DFT results

HSE06 hybrid DFT predicts that Sr2FeO3 [Immm, orthorhombic] (remark: doubtful: it includes the strain energy of another functional's geometry) has a formation energy of -2.40 eV/atom.
HSE06+D3(BJ) predicts that neutral interstitial sulfur in ordered Hf0.5Zr0.5S0.5Se1.5 [P-3m1, trigonal] (calculated in a cell of 48 atoms) has a calculated widest gap near the Fermi level of 1.008 eV and a calculated gap between filled and empty levels of 1.008 eV.
HSE06 hybrid DFT gives phosphorus replacing nitrogen in Ti3AuN [Cmcm, orthorhombic] (1 out of 6) (remark: doubtful: it includes the strain energy of another functional's geometry) a substitution energy of 2.49 eV.
DFT (PBEsol) predicts that Au3In2Bi [Cmcm, orthorhombic] has a lowest optical phonon at the zone centre (negative if imaginary) of 38.02 cm⁻¹.
HSE06 hybrid DFT gives a (010)-oriented Pb5SnTe6 surface [C2/m, monoclinic] (film 6.8 angstroms in thickness) (remark: doubtful: it includes the strain energy of another functional's geometry) a surface energy of 0.45 J/m2.
HSE06 hybrid DFT gives MnIr5Sn6 [P-62m] (close pair) a density of states within about 0.4 eV of the Fermi level of 0.354 states/eV per atom, a spin polarisation near the Fermi level of -6.00 %, a net spin moment of the cell of 8.195 μB and a largest spin moment on one atom of 4.275 μB.
r2SCAN+rVV10+SOC predicts that a neutral La vacancy in CaLaCuSSe2 [Cmcm] (36-atom cell, from the pure elements) (remark: doubtful: it includes the strain energy of another functional's geometry) has a formation energy of 7.97 eV.
DFT (PBEsol) gives a (100)-oriented CaMgSb2 surface [Pmmn, orthorhombic] (film 4.4 angstroms in thickness) an electron affinity of 4.06 eV.
Hartree-Fock gives Cu3V2O8 [P-1] (remark: doubtful: the cell isn't fully relaxed) a largest spin moment on one atom of 0.946 μB.
HSE06 hybrid DFT predicts that Fe6Pt2PdNi [P4mm] has a density of states within about 0.4 eV of the Fermi level of 0.326 states/eV per atom, a spin polarisation near the Fermi level of -38.17 % and a largest spin moment on one atom of 3.522 μB.
HSE06 hybrid DFT predicts that ordered Li0.5Na0.5PbBr2Cl [P1, triclinic] has a calculated band gap of 4.04 eV.
HSE06 hybrid DFT predicts that a (110)-oriented rutile molybdenum dioxide surface [P42/mnm, tetragonal] (film 6.9 angstroms in thickness) (remark: doubtful: it includes the strain energy of another functional's geometry) has a surface energy of 1.20 J/m2.